When Zn2VN3 [Cmc21] is calculated with the study of doping limits (r²SCAN, against HSE06's band edges), the n-type dopability limit below the conduction-band minimum (CBM) is -0.44 eV, the p-type pinning energy relative to the VBM is 1.07 eV and the larger of the doping-limit offsets EC − E_lim(n) and E_lim(p) − EV is 1.07 eV.
We ran the study of doping limits (r²SCAN, against HSE06's band edges) on CsV3O8 [P21/m, #11] and found that its n-type dopability limit below the conduction-band minimum (CBM) is -0.38 eV.
When CsSnS3 [P-1, #2] is calculated with the study of doping limits (r²SCAN+rVV10, against HSE06's band edges), the n-type dopability limit below the conduction-band minimum (CBM) is 0.21 eV.
We ran the study of doping limits (r²SCAN, against HSE06's band edges) on BaZn7O8 [P3m1, #156] and found that its n-type dopability limit below the conduction-band minimum (CBM) is -0.85 eV and its p-type pinning energy relative to the VBM is 1.33 eV.
When delafossite AgScO2 [R-3m, #166] is calculated with the study of doping limits (r²SCAN, against HSE06's band edges), the n-type dopability limit below the conduction-band minimum (CBM) is 1.07 eV.
We ran the study of doping limits (r²SCAN+rVV10, against HSE06's band edges) on GaGeSe [R-3m, #166] and found that its n-type dopability limit below the conduction-band minimum (CBM) is -0.23 eV and its p-type pinning energy relative to the VBM is -0.79 eV.
When Mg3BN3 [P4/mmm, #123] is calculated with the study of doping limits (r²SCAN, against HSE06's band edges), the n-type dopability limit below the conduction-band minimum (CBM) is -0.68 eV, the p-type pinning energy relative to the VBM is 0.09 eV and the larger of the doping-limit offsets EC − E_lim(n) and E_lim(p) − EV is 0.09 eV.
When Sr5La6Nb4O24 [C2/c, #15] is calculated with the study of doping limits (r²SCAN, against HSE06's band edges), the n-type dopability limit below the conduction-band minimum (CBM) is 1.01 eV and the p-type pinning energy relative to the VBM is 1.96 eV.
We ran the study of doping limits (r²SCAN, against HSE06's band edges) on Ag2MoO4 [P-1, #2] and found that its n-type dopability limit below the conduction-band minimum (CBM) is 1.00 eV and its p-type pinning energy relative to the VBM is 0.96 eV.
We ran the study of doping limits (r²SCAN+rVV10, against HSE06's band edges) on Cd4BeTe5 [I-4, #82] and found that its n-type dopability limit below the conduction-band minimum (CBM) is 0.20 eV and its p-type pinning energy relative to the VBM is -0.38 eV.
When ZnGeAsP [I212121, #24] is calculated with the study of doping limits (r²SCAN, against HSE06's band edges), the n-type dopability limit below the conduction-band minimum (CBM) is 0.423 eV and the p-type pinning energy relative to the VBM is -0.27 eV.
When SrSnTeO6 [P312] is calculated with the study of doping limits (r²SCAN, against HSE06's band edges), the n-type dopability limit below the conduction-band minimum (CBM) is 0.08 eV, the p-type pinning energy relative to the VBM is 1.91 eV and the lower of the n-type and p-type doping limits is 0.08 eV.
When Sc2Se3 [Fddd, #70] is calculated with the study of doping limits (r²SCAN, against HSE06's band edges), the n-type dopability limit below the conduction-band minimum (CBM) is -0.74 eV, the p-type pinning energy relative to the VBM is 0.16 eV and the lower of the n-type and p-type doping limits is -0.74 eV.
We ran the study of doping limits (r²SCAN, against HSE06's band edges) on CdGa4Sb4S [R3m] and found that its n-type dopability limit below the conduction-band minimum (CBM) is -0.12 eV, its p-type pinning energy relative to the VBM is -0.62 eV and its larger of the doping-limit offsets EC − E_lim(n) and E_lim(p) − EV is -0.12 eV.
When Ga2Te3 [Cc, #9] is calculated with the study of doping limits (r²SCAN+rVV10, against HSE06's band edges), the n-type dopability limit below the conduction-band minimum (CBM) is 0.20 eV and the p-type pinning energy relative to the VBM is -0.24 eV.
We ran the study of doping limits (r²SCAN, against HSE06's band edges) on Nd2O2S [P-3m1] and found that its n-type dopability limit below the conduction-band minimum (CBM) is -0.59 eV, its p-type pinning energy relative to the VBM is 0.44 eV and its lower of the n-type and p-type doping limits is -0.59 eV.
When Hg2CdS3 [Cc, #9] is calculated with the study of doping limits (r²SCAN+rVV10, against HSE06's band edges), the n-type dopability limit below the conduction-band minimum (CBM) is -0.71 eV and the p-type pinning energy relative to the VBM is 0.17 eV.
When zircon-type YAsO4 [I41/amd] is calculated with the study of doping limits (r²SCAN, against HSE06's band edges), the n-type dopability limit below the conduction-band minimum (CBM) is 0.58 eV and the p-type pinning energy relative to the VBM is 1.13 eV.
When AgIn5S8 [F-43m] is calculated with the study of doping limits (r²SCAN, against HSE06's band edges), the n-type dopability limit below the conduction-band minimum (CBM) is -0.76 eV and the p-type pinning energy relative to the VBM is 0.78 eV.
We ran the study of doping limits (r²SCAN+rVV10, against HSE06's band edges) on K3BP2 [C2/c, #15] and found that its n-type dopability limit below the conduction-band minimum (CBM) is -0.13 eV, its p-type pinning energy relative to the VBM is -0.01 eV and its lower of the n-type and p-type doping limits is -0.13 eV.
We ran the study of doping limits (r²SCAN, against HSE06's band edges) on Na2CN2 [C2/m, #12] and found that its n-type dopability limit below the conduction-band minimum (CBM) is 0.42 eV, its p-type pinning energy relative to the VBM is 1.23 eV and its larger of the doping-limit offsets EC − E_lim(n) and E_lim(p) − EV is 1.23 eV.
When spinel MgIn2Se4 is calculated with the study of doping limits (r²SCAN+rVV10, against HSE06's band edges), the n-type dopability limit below the conduction-band minimum (CBM) is 0.02 eV and the p-type pinning energy relative to the VBM is 0.99 eV.
We ran the study of doping limits (r²SCAN+rVV10, against HSE06's band edges) on Tl4SnTe3 [I4/mcm, #140] and found that its n-type dopability limit below the conduction-band minimum (CBM) is 0.42 eV.
When Y3InO6 [R-3] is calculated with the study of doping limits (r²SCAN, against HSE06's band edges), the n-type dopability limit below the conduction-band minimum (CBM) is 0.86 eV, the p-type pinning energy relative to the VBM is 0.68 eV and the lower of the n-type and p-type doping limits is 0.68 eV.